Simulation summary

Crystal, Space group, System, Functional, Remark, Result
tetragonal Sc₃PdC, I4/mcm, -, DFT (PBEsol), without LO-TO splitting, highest-frequency Γ mode without LO–TO splitting 559 1/cm
monoclinic LuScSi₂O₇, C2, -, DFT (PBEsol), -, harmonic average of the effective mass of holes over crystal directions 3.038 m_e; GH 68.07 GPa; E_Hill 178.4 GPa; VRH Poisson's ratio 0.311; longitudinal acoustic velocity (polycrystalline average) 7.103 km/s
tetragonal ZrGeO₄, I4₁/amd, -, r2SCAN+D3(BJ), -, harmonic average of the effective mass of holes over crystal directions 2.552 m_e
tetragonal ordered CuIn₀.₅Ga₀.₅Te₂, I4̄2m, "ε_biax = +1.5% in the (001) plane, all other strains zero", r2SCAN meta-GGA, -, frequency of the lowest Γ-point optical mode (negative values denote imaginary frequencies) 53.17 1/cm